HSE06 + spin-orbit coupling predicts that rocksalt lanthanum antimonide has an intrinsic S at room temperature (DOS scattering model) of -4 μV/K, an intrinsic S at T = 600 K (DOS scattering model) of -7 μV/K and an intrinsic S at T = 900 K (DOS scattering model) of -10 μV/K. r2SCAN+U predicts that orthorhombic Sr₃Fe₂O₅ (Immm) (at T = 600 K) has a 3rd-order/2nd-order force ratio in percent for thermal displacements with classical statistics of 22, a % of heat-carrying phonon scattering from 4ph processes of 13 and a Wigner coherence term as a percentage of total κ_L of 21. r2SCAN and PBEsol+U gives stannite Cu₂CoSiS₄ a highest electromechanical coupling k² in the thickness-shear mode of 0.7 %, a maximum effective transverse piezoelectric stress constant of a clamped thin film of 0.20 C m⁻² and a maximum energy harvesting figure of merit of 0.4 GPa. r2SCAN meta-GGA gives Fe5SiB2 (I4/mcm) a vibrational free energy at 50 K of 59 meV/atom, a vibrational free energy at 100 K of 58 meV/atom, a vibrational free energy at 200 K of 50 meV/atom, a vibrational free energy at 298 K of 34 meV/atom, a vibrational free energy at 600 K of -55 meV/atom and a vibrational free energy at 1000 K of -228 meV/atom.